First-principles data

MS-B86bl predicts that discandium carbide in Pnnm, orthorhombic has a heat of formation of -0.42 eV/atom.

ωB97X predicts that SbAsTeSe2 in Cm, monoclinic has a calculated band gap E_g of 4.28 eV.

DFT (PBEsol) predicts that rutile tin(IV) oxide in P4_2/mnm, tetragonal (+1% (100) biaxial strain) has a calculated band gap E_g of 0.82 eV. Measurements on unstrained SnO2 (tetragonal, P42/mnm) find a band gap of 3.6 eV.

MACE-MPA-0 (machine-learned potential) predicts that Hf3CuAl3Si2 (hafnium copper aluminum silicide) in P-62m, hexagonal has a minimum optical phonon frequency ω_min at the Γ point (imaginary modes negative) of 87.53 1/cm.